DFT results

| compound | symmetry | system | method | result |
|---|---|---|---|---|
| Ga2PtIrLa | Cmme | Sn_Ga center (5-fold site), site fraction 1/12 | MS-B86bl | electronic DOS in a window of about ±0.4 eV centered on the Fermi energy 0.520 states/eV per atom |
| ZnPtSr | P63/mmc | In_Zn center, site fraction 1/8 | DFT (r2SCAN) | ΔE_sub 0.1 eV |